Q: What does DFT (LDA) give for ordered Zr0.6Hf0.4O2 (C2/m) (remark: doubtful: it includes the strain energy of another functional's geometry)?
A: The enthalpy of formation is -3.95 eV atom⁻¹.

Task: estimate the DFT-r2SCAN result for delta-TiCu (P4/mmm) (+2.4% uniaxial strain along [100]).
Answer: lowest q = 0 optical phonon frequency ν_opt (minus sign if imaginary) 203.1 cm^-1

Task: estimate the GW (G0W0@PBE) result for antifluorite Be2C (-1.5% uniaxial strain along [110]).
Answer: computed E_g^dir 5.057 eV

Task: estimate the WC result for Sn3SiGe4 (Cm) (+1% biaxial strain in the (001) plane, other dimensions held).
Answer: energy difference ΔE with respect to the unstrained lattice 2.164 meV atom⁻¹ and average in-plane stress (tensile positive) 1.224 GPa

Task: estimate the DFT-PBE result for a nanosheet of ZnGe2O3.
Answer: valence band maximum below the vacuum level 4.83 eV

Task: estimate the optB88-vdW result for 1T-NbSe2 (P-3m1).
Answer: electronic density of states near the Fermi level (within about 0.2 eV) 0.638 states/eV per atom and average v_F 4.307 10⁵ m/s

Task: estimate the MACE-MPA-0+D3(BJ) (machine-learned potential) result for LuGaAl2O6 (R3).
Answer: average volume per atom 9.9 Å3/atom

Q: What does Tersoff (force field) give for ordered Ge0.25Si0.75 (R3m) (-1% biaxial strain in the (0001) plane)?
A: The energy difference ΔE with respect to the unstrained lattice is 2.717 meV atom⁻¹ and the average in-plane stress (tensile positive) is -2.134 GPa.